DFT results

Formula  Space group  Case  Method  Remark  Result
Al5AsTe2Se2  Immm  -  PBEsol  -  electronic DOS in a window of about ±0.4 eV centered on the Fermi energy 0.334 states/eV per atom; Hill shear modulus 26.95 GPa; polycrystalline Young's modulus (Hill) 70.99 GPa; largest normal-mode wavenumber at the simulation cell's Brillouin-zone center 274.4 cm⁻¹; ν_VRH 0.317; speed of sound (longitudinal, polycrystalline) 4.540 km s⁻¹
ordered Ta0.5Nb0.5WSe4  P3m1, #156  -  GFN1-xTB (tight binding)  -  electronic DOS in a window of about ±0.4 eV centered on the Fermi energy 0.546 states/eV per atom
Au6Sn2Bi  C2/c, #15  Mn_Bi center, 1 in every 4 substituted  r2SCAN  -  electronic DOS in a window of about ±0.4 eV centered on the Fermi energy 0.361 states/eV per atom; spin polarisation near the Fermi level -1.43 %; total spin moment per cell 4.428 μ_B; highest spin moment of any atom 4.425 μ_B
Ti2PtPdGa2  P-6m2, #187  Al_Ga center (next to 3 Pd, 2 Pt and 6 Ti), 1 in every 12 substituted  r2SCAN  -  electronic DOS in a window of about ±0.4 eV centered on the Fermi energy 0.638 states/eV per atom
YRh2Sn  P63/mmc, #194  In_Sn center, 1 in every 8 substituted  r2SCAN  -  electronic DOS in a window of about ±0.4 eV centered on the Fermi energy 0.703 states/eV per atom
FeCo3Ni12  Amm2, #38  -  HSE06  doubtful: the run may have ended in a false, metastable or unconverged electronic or spin state  electronic DOS in a window of about ±0.4 eV centered on the Fermi energy 0.321 states/eV per atom; spin polarisation near the Fermi level -34.88 %
Y4AgSeS2  P2/m  Br substituting for S (site 2 of 2), 1 in 8  LDA  -  electronic DOS in a window of about ±0.4 eV centered on the Fermi energy 0.551 states/eV per atom
CoAuSn2  P-3m1, #164  Cu_Au center, 16.7% Cu-doped  PBEsol  -  electronic DOS in a window of about ±0.4 eV centered on the Fermi energy 0.592 states/eV per atom
Hf2Nb2CoNiGe4  Cm, #8  -  PBEsol  -  electronic DOS in a window of about ±0.4 eV centered on the Fermi energy 0.559 states/eV per atom; alloy formation enthalpy from the C2/m parent compounds HfNbNiGe2 and HfNbCoGe2 2.924 meV/atom
Fe5Co3Ni2  C2/m, #12  -  SCAN+rVV10  -  electronic DOS in a window of about ±0.4 eV centered on the Fermi energy 0.687 states/eV per atom; spin polarisation near the Fermi level -59.61 %; highest spin moment of any atom 3.030 μ_B
VB3  C2/m, #12  -  WC  -  electronic DOS in a window of about ±0.4 eV centered on the Fermi energy 0.184 states/eV per atom
CaY2Al9  R-3m, #166  Hf_Ca center, 1 in every 4 substituted  BEEF-vdW  -  electronic DOS in a window of about ±0.4 eV centered on the Fermi energy 0.478 states/eV per atom
TaNi4Cu  F-43m, #216  Al_Ni center, 1 in every 16 substituted  HSE06  -  electronic DOS in a window of about ±0.4 eV centered on the Fermi energy 0.460 states/eV per atom
Pt2In3  P-3m1, #164  Ag_Pt center, 16.7% Ag-doped  PBEsol  -  electronic DOS in a window of about ±0.4 eV centered on the Fermi energy 0.264 states/eV per atom
La4In2O  I4/mmm, #139  -  r2SCAN  -  electronic DOS in a window of about ±0.4 eV centered on the Fermi energy 0.795 states/eV per atom
yttrium dicarbide (YC2)  C2/m, #12  -  TM  -  electronic DOS in a window of about ±0.4 eV centered on the Fermi energy 0.135 states/eV per atom